In2(C2O4)(SeO3)2·4H2O [P-1]; r2SCAN+rVV10; electron occupation of the 2p subshell per carbon atom 1.9; band center ε_2p − E_VBM of occupied C states -6.44 eV; electron occupation of the 4p subshell per selenium atom 2.1; band center ε_4p − E_VBM of occupied Se states -4.55 eV; electron occupation of the 2p subshell per oxygen atom 4.8; band center ε_2p − E_VBM of occupied O states -3.16 eV
C7H13ClN2O [P-1]; HSE06 hybrid DFT; computed minimum direct band gap 4.37 eV; computed energy gap including spin-orbit interaction 4.20 eV
Ca₇IrN₆ [Ibam]; r2SCAN meta-GGA; C44 41.4 GPa; C55 36.3 GPa; C66 51.3 GPa
Cs2SrBr2Cl2 [I4/mmm]; r2SCAN+rVV10; absolute value of the nuclear quadrupole coupling constant of strontium 10.0 MHz; highest zero-field quadrupole resonance frequency of the Sr nuclei 1.67 MHz; electric field gradient (EFG) Vzz at bromine nuclei 1.25 ×10²¹ V/m²; EFG asymmetry parameter η at the Br site 0.00; absolute value of the nuclear quadrupole coupling constant of bromine 9.35 MHz; highest zero-field quadrupole resonance frequency of the Br nuclei 4.68 MHz
Y3Sc3RuBi2 [P-62m]; r2SCAN+rVV10; electric field gradient (EFG) Vzz at ruthenium nuclei 7.23 ×10²¹ V/m²; EFG asymmetry parameter η at the Ru site 0.00; absolute value of the nuclear quadrupole coupling constant of ruthenium 80.4 MHz; highest zero-field quadrupole resonance frequency of the Ru nuclei 24.1 MHz; electric field gradient (EFG) Vzz at bismuth nuclei -11.0 ×10²¹ V/m²; EFG asymmetry parameter η at the Bi site 0.00
KAc₂PaSe₆ [R3]; r2SCAN+rVV10; mh* (ab plane) 5.2 m0; c-axis hole effective mass 4.1 m0
Tl₂PbGeS₄ [P2₁/c]; r2SCAN+rVV10; electron occupation of the 4s subshell per germanium atom 1.2; band center ε_4s − E_VBM of occupied Ge states -9.89 eV; electron occupation of the 4p subshell per germanium atom 2.2; electron occupation of the 3p subshell per sulfur atom 4.6; band center ε_3p − E_VBM of occupied S states -2.08 eV
SrCa₃Si₂ [Pmc2₁]; r2SCAN meta-GGA; CBM effective mass 0.28 m0
VRuRhAl [F-43m]; r2SCAN meta-GGA; spectral reflectance R(λ) at 450 nm 55 %; spectral reflectance R(λ) at 550 nm 56 %; spectral reflectance R(λ) at 633 nm 58 %; spectral reflectance R(λ) at 650 nm 58 %
Ti₆V₇ [R-3m]; r2SCAN meta-GGA; g(EF) 1.69 per eV per atom
LaRhPt [P-6m2]; r2SCAN meta-GGA; g(EF) 0.16 per eV per atom
Gd3ONSe2 [C2/m]; HSE06 hybrid DFT; computed minimum direct band gap 2.77 eV
Ag₄Zn₂In [P1]; r2SCAN meta-GGA; mean Ag Bader volume 18.0 Å3; mean Zn Bader volume 14.5 Å3; mean In Bader volume 18.6 Å3
SrSn₄Se₈ [R-3m]; r2SCAN+rVV10; (ρλ)_max (worst transport axis) 115 ×10⁻¹⁶ Ω m²
NaBCl4 [I-42m]; r2SCAN + spin-orbit coupling; energy separation of the spin-split valence bands 0.00 meV; spin-orbit-induced spin splitting in the conduction band 0.00 meV
(NF₄)(BF₄) [Pbcm]; r2SCAN+rVV10; c-axis hole effective mass 27 m0; hole mass along the a-axis 31 m0